First-principles data

magnesium zinc oxide MgZn3O4 (space group Pmc21) | r2SCAN | longest distance from O to its first shell of neighbours 1.988 Å
CaCoO8S2 (space group C2/m), +1% uniaxial strain along [100] | HSE06 | longest distance from O to its first shell of neighbours 1.482 Å | mean transverse strain -0.177 %
copper niobium oxide CuNbO3 (space group P21/c), -1% biaxial strain in the (001) plane | r2SCAN | longest distance from O to its first shell of neighbours 2.235 Å | strain normal to the (001) plane 1.298 %
NaAs3O4I2 (space group Amm2) | HSE06 | longest distance from O to its first shell of neighbours 2.075 Å
calcium scandium oxide CaSc2O4 (space group Pnma), at 5 GPa | r2SCAN | longest distance from O to its first shell of neighbours 2.398 Å | change in volume -2.998 %
strontium tungsten titanium oxide Sr2WTiO6 (space group C2/m), -1.6% uniaxial strain along [100] | PBEsol | longest distance from O to its first shell of neighbours 1.972 Å | mean transverse strain 0.481 %
strontium tin oxide Sr2SnO4 (space group P21/c), +1.6% uniaxial strain along [010] | r2SCAN | longest distance from O to its first shell of neighbours 1.985 Å | mean transverse strain -0.445 %
orthorhombic CuO2Sr, -1% uniaxial strain along [010] | r2SCAN | longest distance from O to its first shell of neighbours 1.956 Å | mean transverse strain 0.394 %
C6H14N4O4Te2 (space group P-1), at 0.5 GPa | r2SCAN+D3(BJ) | longest distance from O to its first shell of neighbours 1.444 Å | change in volume -4.461 %
FO2Pd (space group C2221), -1.5% biaxial strain in the (010) plane | r2SCAN | longest distance from O to its first shell of neighbours 1.319 Å | strain normal to the (010) plane 0.736 %
O2Si (space group P212121), +0.5% biaxial strain in the (001) plane | PBEsol | longest distance from O to its first shell of neighbours 1.620 Å | strain normal to the (001) plane 0.067 %
CdCuZn2O4 (space group P2/m), at 4 GPa | r2SCAN | longest distance from O to its first shell of neighbours 2.355 Å | change in volume -2.354 %
α-O2Pb, at 2 GPa | r2SCAN | longest distance from O to its first shell of neighbours 2.235 Å | change in volume -1.619 %
zinc niobium vanadium oxide ZnNbVO6 (space group Cm), +1% uniaxial strain along [100] | HSE06 | longest distance from O to its first shell of neighbours 2.073 Å | mean transverse strain -0.295 %
cadmium zirconium oxide CdZrO3 (space group Pnma), at 10 GPa | HSE06 | longest distance from O to its first shell of neighbours 2.333 Å | change in volume -4.808 %
calcium copper oxide CaCuO2 (space group Cmmm), +1.5% uniaxial strain along [001] | r2SCAN | longest distance from O to its first shell of neighbours 1.949 Å | mean transverse strain -0.101 %
CH6N4O4 (space group P21/c), at 8 GPa | HSE06+D3 | longest distance from O to its first shell of neighbours 1.252 Å | change in volume -18.86 %
RuIrO4 (space group Pmn21), +2.4% biaxial strain in the (001) plane | r2SCAN | longest distance from O to its first shell of neighbours 2.017 Å | strain normal to the (001) plane -3.505 %
C14H14Cl2N2OZn (space group P-1), at 1 GPa | r2SCAN+D3(BJ) | longest distance from O to its first shell of neighbours 1.438 Å | change in volume -6.624 %
gallium vanadium oxide GaVO4 (space group Cmcm), -0.75% uniaxial strain along [100] | HSE06 | longest distance from O to its first shell of neighbours 2.005 Å | mean transverse strain 0.286 %
C16H11ClO (space group P1) | r2SCAN+D3(BJ) | longest distance from O to its first shell of neighbours 1.226 Å
Ta3NbO10 (space group P1), +1.5% uniaxial strain along [100] | r2SCAN | longest distance from O to its first shell of neighbours 2.199 Å | mean transverse strain -0.389 %
wolframite-type InO4V (space group P2/c), +2.4% biaxial strain in the (001) plane | r2SCAN | longest distance from O to its first shell of neighbours 2.357 Å | strain normal to the (001) plane -1.990 %
As2O8PbTi (space group C2/m), +4.5% biaxial strain in the (010) plane | HSE06 | longest distance from O to its first shell of neighbours 1.886 Å | strain normal to the (010) plane -2.133 %
triclinic BiNbO4 | r2SCAN | longest distance from O to its first shell of neighbours 2.368 Å
La4Mg4N4O3S (space group Cm), +3% biaxial strain in the (001) plane | HSE06 | longest distance from O to its first shell of neighbours 2.379 Å | strain normal to the (001) plane -4.150 %
C10H6Br2N2O4 (space group P-1), at 1 GPa | HSE06+D3 | longest distance from O to its first shell of neighbours 1.225 Å | change in volume -7.809 %
C12H8O2S (space group C2/c), at 1 GPa | HSE06+D3 | longest distance from O to its first shell of neighbours 1.434 Å | change in volume -6.899 %
C8H12O4 (space group P-1), at 2 GPa | r2SCAN+D3(BJ) | longest distance from O to its first shell of neighbours 1.217 Å
lead zirconium oxide Pb2Zr3O8 (space group C2/m), +0.5% biaxial strain in the (010) plane | HSE06 | longest distance from O to its first shell of neighbours 2.318 Å | strain normal to the (010) plane -0.233 %
alpha-MoO3 (space group Pnma), -0.8% biaxial strain in the (100) plane | r2SCAN+rVV10 | longest distance from O to its first shell of neighbours 1.931 Å | strain normal to the (100) plane 1.143 %
magnesium tin oxide Mg2SnO4 (space group C2/m), +0.75% uniaxial strain along [100] | r2SCAN | longest distance from O to its first shell of neighbours 2.130 Å | mean transverse strain -0.182 %